Crystal & Case & Functional & Remark & Result \\
\hline
substitutional Mo on the Zr site in amorphous Ru50Zr50 & mean over sites & RPBE on r²SCAN geometries & not checked against measurements; a learned potential made the glass; only 1 site gave a value; sites were chosen for an easy hop of the host's atom & binding energy to a neighbouring Zr vacancy (positive if they attract) -0.14 eV; barrier to hop into a neighbouring Zr vacancy 0.62 eV \\
low-density amorphous InGaZnO4 (4.75 g/cm³) & O atom (bonded to 2 In and 1 Ga at 1.85 to 2.14 Å), defect-free, quenched sample 1 & LAK on r²SCAN geometries & such values missed their lab check; a learned potential made the glass & quadrupole coupling C_Q of ¹⁷O -4.38 MHz \\
gamma′-Cu3Al & r2SCAN structure, axes a < c < b & r²SCAN + Boltzmann transport with a constant mean free path & not checked against measurements & transverse orbital magnetoresistance Δρ/ρ (averaged over three axes, with field times mean free path at 100 T nm) 1.8 %; transverse orbital magnetoresistance Δρ/ρ (averaged over three axes, with field times mean free path at 1000 T nm) 37 %; longitudinal orbital magnetoresistance Δρ/ρ (averaged over three axes, with field times mean free path at 100 T nm) 0.84 %; longitudinal orbital magnetoresistance Δρ/ρ (averaged over three axes, with field times mean free path at 1000 T nm) 15 % \\
BCl3 adsorbed on Si(100)-(2×1), with one H on each dimer atom & coverage 0.85 per nm², intact & r²SCAN+rVV10 & not checked against measurements & adsorption energy (negative if bound) -0.26 eV \\
aqueous conversion of [Ni(C3H5NO2S)(H2O)3] (octahedral, triplet, ligand bound by 1 amine N, 1 carboxyl O and 1 thiol S) to [Ni(C3H5NO2S)(H2O)4] (octahedral, triplet, ligand bound by 1 amine N and 1 thiol S) & balanced by liquid water; ligand, in any protonation state: L-cysteinate & ωB97M-V/SMD//B3LYP-D4 with no outer waters & not checked against measurements & standard Gibbs energy change at 25 °C 17.6 kJ/mol \\
aqueous Si etch reaction in which water assisted by NH2(CH2)2NH2 splits the Si-Si bond of the model cluster SiH(SiH3)2-SiH3 & 3 further explicit waters, etchant at 1 mol/L, associative path & ωB97M-V/C-PCM//B3LYP-D4 & this method missed its lab check & Gibbs energy of the reactant complex relative to the separated reactants (25 °C) 29.0 kJ/mol; Gibbs energy of the first transition state relative to the separated reactants (Si-O forms, 25 °C) 69.3 kJ/mol; Gibbs energy of the first intermediate relative to the separated reactants (adduct, 25 °C) 60.0 kJ/mol; Gibbs energy of the second transition state relative to the separated reactants (Si-Si breaks and H transfer, 25 °C) 75.5 kJ/mol; Gibbs energy of the second intermediate relative to the separated reactants (with the bond broken and a new group on the center, 25 °C) 71.8 kJ/mol; Gibbs energy of the third transition state relative to the separated reactants (H transfer, 25 °C) 82.4 kJ/mol \\
vapor-phase elimination of atomic Cl from SeCl2 to give SeCl & - & B2GP-PLYP-D3(BJ)//ωB97X-D3(BJ) & not checked against measurements & bond dissociation energy at 0 K 2.39 eV \\
alpha-BeO & H_i-H_i complex, charge 0, atom: O with 4 Be at 1.61 to 1.72 Å, 1.8 Å from the defect & r²SCAN & - & Bader charge of O (ground state) -1.71 e; change in the Bader charge of O (from the perfect crystal) 0.01 e \\
gas-phase reaction GeI4 + H2S → GeI3(SH) + HI & - & ωB97M-V//PBE0-D3(BJ) & not checked against measurements & reaction enthalpy at 298 K 30.2 kJ/mol; Gibbs energy of reaction at 298 K and 1 bar 24 kJ/mol; Gibbs energy of reaction at 500 K and 1 bar 19 kJ/mol; Gibbs energy of reaction at 700 K and 1 bar 13 kJ/mol \\
dissociative attachment of an electron to an isolated Ir(NH2) molecule yielding NH2⁻ and atomic Ir & - & CCSD(T)//ωB97X-D3(BJ) & not checked against measurements & thermochemical threshold energy at 0 K 2.38 eV \\
Al(CH2CHCH2)(CH3)2 on the mixed aluminum/nickel-terminated NiAl (110) surface & - & RPBE//rev-vdW-DF2 & the same calculation in rev-vdW-DF2 missed its lab check & adsorption energy (negative if bound) 0.03 eV; formation energy (against Al(s), CH4(g) and H2(g)) 5.06 eV \\
amorphous 1:1:2 indium-gallium-zinc oxide & O atom (bonded to 1 In and 3 Zn at 1.92 to 2.29 Å) (the higher in coupling of 2 such), defect-free, quenched sample 6 & LAK on r²SCAN geometries & such values missed their lab check; a learned potential made the glass & quadrupole coupling C_Q of ¹⁷O 3.21 MHz \\
Ni substituting for Si at the (110) twin boundary in MnP-type NiSi & most stable site, one antisite atom per 0.68 nm² & r²SCAN & - & shortest Ni-Si distance from the antisite atom 2.27 Å; shortest Ni-Ni distance from the antisite atom 2.44 Å; Bader charge of the Ni antisite atom -0.21 e; Voronoi volume of the Ni antisite atom 11.8 Å³ \\
Se diffusion in bulk fcc Ag & - & RPBE & the same calculation in r2SCAN missed its lab check & migration barrier of the pair of substitutional Se and a vacancy on Ag sites 0.51 eV \\
antipolar orthorhombic HfO2 (Pbca) with 12.5% of the cations replaced by V and 6.25% of the anions by N & stress-free, one quasi-random Hf28V4O60N4 cell & r²SCAN & not checked against measurements & shortest edge of the pseudocubic cell 4.967 Å; middle edge of the pseudocubic cell 5.042 Å; longest edge of the pseudocubic cell 5.193 Å \\
Pt(111) slab with adsorbed atomic H & - & RPBE//rev-vdW-DF2 & the same calculation in rev-vdW-DF2 missed its lab check & formation energy (against H2(g)) -0.30 eV \\